Calculated properties

Within PBEsol on HSE06 geometries, a pair made of an O interstitial and an O interstitial in α-quartz SiO2 (charge +1, spin 1/2, about C2 symmetry, nucleus: O with 2 Si at 1.62 to 1.63 Å, 2.57 Å from the atom with the most spin, mean of 2 alike) is found to have an isotropic ¹⁷O hyperfine coupling a of -8.43 MHz, an axial ¹⁷O hyperfine coupling b (A∥ = a + 2b) of -3.30 MHz, a quadrupole coupling eQVzz/h of ¹⁷O of -5.30 MHz and a net spin on the atom (in its Voronoi cell) of 0.019 electrons.
Within HSE06 hybrid DFT, a Mn dopant on a Hf site in monoclinic HfO2 [P2_1/c] (charge +2, spin 5/2, about C1 symmetry, nucleus: O with 1 Mn at 1.83 Å and 2 Hf at 2.12 to 2.17 Å, 1.83 Å from the atom with the most spin) is found to have an isotropic ¹⁷O hyperfine coupling a of -2.07 MHz, an axial ¹⁷O hyperfine coupling b (A∥ = a + 2b) of -4.02 MHz, a quadrupole coupling eQVzz/h of ¹⁷O of -4.33 MHz, a field-gradient asymmetry η of 0.20, a net spin on the atom (in its Voronoi cell) of 0.094 electrons and a net s spin on the atom (in its PAW sphere) of 0.001 electrons.
A pair made of the H interstitial and a Fe dopant on a Ga site in β-Ga2O3 (charge +1, spin 5/2, on the Ga site with 6 O at a mean 2.00 Å, about Cs symmetry, nucleus: O with 3 Ga at 1.86 to 2.08 Å and 1 Fe at 2.13 Å, 2.13 Å from the atom with the most spin, mean of 2 alike) was studied in DD-PBE0 on HSE06 geometries, where its isotropic ¹⁷O hyperfine coupling a equals -9.39 MHz, its axial ¹⁷O hyperfine coupling b (A∥ = a + 2b) equals -2.54 MHz, its quadrupole coupling eQVzz/h of ¹⁷O equals -2.64 MHz and its net spin on the atom (in its Voronoi cell) equals 0.069 electrons.
Within PBEsol on HSE06 geometries, a pair made of the H interstitial and a N dopant on an O site in monoclinic ZrO2 [P2_1/c] (charge -1, spin 1/2, on the O site with 3 Zr at a mean 2.09 Å, about C1 symmetry, nucleus: O with 4 Zr at 2.14 to 2.28 Å, 2.21 Å from the atom with the most spin) (remark: this charge is never the stable one) is found to have an isotropic ¹⁷O hyperfine coupling a of 1.99 MHz, an axial ¹⁷O hyperfine coupling b (A∥ = a + 2b) of -4.37 MHz, a quadrupole coupling eQVzz/h of ¹⁷O of -0.40 MHz and a net spin on the atom (in its Voronoi cell) of 0.056 electrons.
A S dopant on an O site in bixbyite In2O3 [Ia-3] (charge +3, spin 1/2, about C1 symmetry, nucleus: O with 4 In at 2.20 to 2.26 Å, 2.78 Å from the atom with the most spin) was studied in PBEsol on HSE06 geometries (remark: this charge is never the stable one), where its isotropic ¹⁷O hyperfine coupling a equals -11.2 MHz, its axial ¹⁷O hyperfine coupling b (A∥ = a + 2b) equals -19.5 MHz, its quadrupole coupling eQVzz/h of ¹⁷O equals -1.81 MHz and its net spin on the atom (in its Voronoi cell) equals 0.125 electrons.
Within DD-PBE0 on HSE06 geometries, a pair made of an Al-site vacancy and a Cl dopant on an O site in α-Al2O3 (charge +1, spin 1/2, about C1 symmetry, nucleus: O with 4 Al at 1.87 to 2.00 Å, 2.33 Å from the atom with the most spin) (remark: the ground state is unsure) is found to have an isotropic ¹⁷O hyperfine coupling a of -16.7 MHz, an axial ¹⁷O hyperfine coupling b (A∥ = a + 2b) of -11.3 MHz, a quadrupole coupling eQVzz/h of ¹⁷O of 2.31 MHz and a net spin on the atom (in its Voronoi cell) of 0.061 electrons.
Within r²SCAN on HSE06 geometries, a pair made of the H interstitial and an O-site vacancy in zircon-type HfSiO4 (charge 0, spin 1/2, about Cs symmetry, nucleus: O with 1 Si at 1.62 Å and 2 Hf at 2.10 to 2.25 Å, 5.74 Å from the atom with the most spin) (remark: this charge is never the stable one; in a test radical the isotropic part was over 25% off the all-electron value) is found to have an isotropic ¹⁷O hyperfine coupling a of -22.5 MHz and an axial ¹⁷O hyperfine coupling b (A∥ = a + 2b) of -1.08 MHz.
Within r²SCAN on HSE06 geometries, a Pt dopant on a Zn site in ZnO (charge +1, spin 1/2, about Cs symmetry, nucleus: O with 4 Zn at 1.98 to 1.99 Å, 3.4 Å from the atom with the most spin) (remark: in a test radical the isotropic part was over 25% off the all-electron value) is found to have an isotropic ¹⁷O hyperfine coupling a of -15.2 MHz and an axial ¹⁷O hyperfine coupling b (A∥ = a + 2b) of -2.58 MHz.